First-principles data

| Compound | Space group | Theory | Heat of formation [eV/atom] |
|---|---|---|---|
| Ta15Ru | Pm-3m | r2SCAN | -0.1 |
| Sr₃W₂O₉ | R-3c | r2SCAN | -2.9 |
| Ni5Ti(PO4)6 | R3 | r2SCAN+U | -2.0 |
| Sr₂Rh₃AgSn₄ | P-4m2 | r2SCAN | -0.6 |
| Cs₂SrP₂O₆ | R-3m | r2SCAN | -2.6 |
| C₁₁H₁₃N₅O₄ | P2₁ | r2SCAN+rVV10 | -0.2 |
| ScPd₃Ga | Cmcm | r2SCAN | -0.8 |
| Nb₂VW | P4/mmm | r2SCAN | 0.0 |
| Cs₂HgBr₂F₂ | I4/mmm | r2SCAN+rVV10 | -2.0 |
| Ba₂Pd₅Si₄ | Cmce | r2SCAN | -0.8 |
| ScNiCu2 | I-4m2 | r2SCAN | -0.2 |
| La₅C₂Br₉ | Pnma | r2SCAN+rVV10 | -1.9 |